{"compound": "CrV5F24", "space_group": "P2", "system": "(010) surface", "method": "HSE06, as a correction to r2SCAN+rVV10", "remark": "from the mean of two faces 0.6 eV apart", "ionization energy I from DFT-HSE06 [eV]": 9.35, "HSE06 electron affinity of the most stable surface [eV]": 6.68}
{"compound": "Cd4ZnTe5", "space_group": "R3m, no. 160", "system": "(11-20) facet", "method": "HSE06, as a correction to r2SCAN+rVV10", "ionization energy I from DFT-HSE06 [eV]": 5.61, "HSE06 electron affinity of the most stable surface [eV]": 3.93}
{"compound": "CdBe2Se3", "space_group": "Fdd2", "system": "(010) surface", "method": "HSE06, as a correction to r2SCAN+rVV10", "ionization energy I from DFT-HSE06 [eV]": 6.24, "HSE06 electron affinity of the most stable surface [eV]": 2.86}
{"compound": "Ag2SiTe2Se", "space_group": "Cmc2_1, no. 36", "system": "(100) facet", "method": "HSE06, as a correction to r2SCAN+rVV10", "ionization energy I from DFT-HSE06 [eV]": 5.16, "HSE06 electron affinity of the most stable surface [eV]": 3.88}
{"compound": "AlSiCN", "space_group": "P3m1", "system": "(11-20) surface, against: TiO2", "method": "HSE06, as a correction to r2SCAN+rVV10", "ionization energy I from DFT-HSE06 [eV]": 4.72, "EA (HSE06) [eV]": 2.74}
{"compound": "K2SeS4", "space_group": "C2, no. 5", "system": "(001) facet", "method": "HSE06, as a correction to r2SCAN+rVV10", "ionization energy I from DFT-HSE06 [eV]": 5.61, "EA (HSE06) [eV]": 3.05}
{"compound": "orthorhombic dysprosium orthoaluminate", "system": "(010) facet, against: CdTe", "method": "HSE06, as a correction to r2SCAN+rVV10", "remark": "about 0.4 eV less on a face of like energy; 4f levels left out", "ionization energy I from DFT-HSE06 [eV]": 7.88, "EA (HSE06) [eV]": 0.43}
{"compound": "NaSrTeF", "space_group": "P4/nmm, no. 129", "system": "(001) facet", "method": "HSE06, as a correction to r2SCAN", "ionization energy I from DFT-HSE06 [eV]": 4.13, "EA (HSE06) [eV]": 0.95}
{"compound": "moissanite-6H (carborundum)", "system": "(11-20) facet, against: water", "method": "HSE06, as a correction to r2SCAN+rVV10", "ionization energy I from DFT-HSE06 [eV]": 6.52, "EA (HSE06) [eV]": 3.60, "experiment": "SiC (6H, P63mc): electron affinity 3.3 eV; SiC (cubic, F-43m): ionisation energy 7 eV (photoemission threshold)"}
{"compound": "NbVO5", "space_group": "Pnma, no. 62", "system": "(100) facet", "method": "HSE06, with the vacuum from r2SCAN+rVV10", "ionization energy I from DFT-HSE06 [eV]": 9.40, "HSE06 electron affinity of the most stable surface [eV]": 6.13}
{"compound": "AsPS3", "space_group": "P2_1/c, no. 14", "system": "(010) facet, against: water", "method": "HSE06, as a correction to r2SCAN+rVV10", "ionization energy I from DFT-HSE06 [eV]": 6.25, "EA (HSE06) [eV]": 3.43}
{"compound": "Mn3PtO4(OH)8", "space_group": "P-1, no. 2", "system": "(001) facet", "method": "HSE06, as a correction to r2SCAN+rVV10", "remark": "the crystal distorts in a learned potential", "ionization energy I from DFT-HSE06 [eV]": 6.98, "HSE06 electron affinity of the most stable surface [eV]": 4.67}
{"compound": "perovskite calcium hafnium oxide", "system": "(010) facet", "method": "HSE06, as a correction to r2SCAN", "remark": "from the mean of two faces 1.5 eV apart; about 1.2 eV more on a face of like energy", "ionization energy I from DFT-HSE06 [eV]": 6.34, "EA (HSE06) [eV]": 0.19}
{"compound": "Zn9O8(OH)F", "space_group": "C2, no. 5", "system": "(001) facet", "method": "HSE06, as a correction to r2SCAN+rVV10", "ionization energy I from DFT-HSE06 [eV]": 6.59, "HSE06 electron affinity of the most stable surface [eV]": 3.96}
{"compound": "chalcopyrite CdGeAs2", "space_group": "I-42d", "system": "(110) surface, against: TiO2", "method": "HSE06, with the vacuum from r2SCAN+rVV10", "ionization energy I from DFT-HSE06 [eV]": 5.10, "EA (HSE06) [eV]": 4.58}
{"compound": "Ag2Nb2WO8F2", "space_group": "Pc, no. 7", "system": "(100) facet", "method": "HSE06, with the vacuum from r2SCAN", "ionization energy I from DFT-HSE06 [eV]": 9.31, "EA (HSE06) [eV]": 6.55}
{"compound": "Ca2DyTaO6", "space_group": "R3, no. 146", "system": "(11-20) facet, against: GaAs", "method": "HSE06, as a correction to r2SCAN", "remark": "a learned potential puts a cut that couldn't be used 0.33 J/m² lower; 4f levels left out", "ionization energy I from DFT-HSE06 [eV]": 7.50, "EA (HSE06) [eV]": 1.16}
{"compound": "Ni5Mo2TeO14", "space_group": "R3, no. 146", "system": "(0001) facet", "method": "HSE06, as a correction to r2SCAN+U+rVV10", "ionization energy I from DFT-HSE06 [eV]": 9.08, "HSE06 electron affinity of the most stable surface [eV]": 5.48}
{"compound": "double perovskite La2MgZrO6", "system": "(010) facet, against: GaAs", "method": "HSE06, as a correction to r2SCAN", "ionization energy I from DFT-HSE06 [eV]": 6.99, "EA (HSE06) [eV]": 1.01}
{"compound": "Cs2Li2SeS", "space_group": "Pmma, no. 51", "system": "(110) facet, atoms: as cut", "method": "HSE06, as a correction to r2SCAN", "ionization energy I from DFT-HSE06 [eV]": 4.59, "EA (HSE06) [eV]": 1.13}
{"compound": "La4Y2O9", "space_group": "C2/m, no. 12", "system": "(20-1) facet", "method": "HSE06, as a correction to r2SCAN", "ionization energy I from DFT-HSE06 [eV]": 6.65, "EA (HSE06) [eV]": 1.67}
{"compound": "AlTi4Ge2AsO16", "space_group": "Pmma, no. 51", "system": "(001) facet", "method": "HSE06, as a correction to r2SCAN+rVV10", "ionization energy I from DFT-HSE06 [eV]": 8.51, "HSE06 electron affinity of the most stable surface [eV]": 5.60}
{"compound": "MgNiScTaO6", "space_group": "R3", "system": "(10-10) surface, against: GaAs", "method": "HSE06, as a correction to r2SCAN+U", "remark": "a learned potential puts a cut that couldn't be used 0.26 J/m² lower", "ionization energy I from DFT-HSE06 [eV]": 7.44, "EA (HSE06) [eV]": 2.21}
{"compound": "Nb2MoO8", "space_group": "Cmcm, no. 63", "system": "(100) facet", "method": "HSE06, as a correction to r2SCAN+rVV10", "remark": "about 1.0 eV less on a face of like energy; a learned potential puts a cut that couldn't be used 0.06 J/m² lower; the crystal distorts in a learned potential", "ionization energy I from DFT-HSE06 [eV]": 8.78, "HSE06 electron affinity of the most stable surface [eV]": 6.44}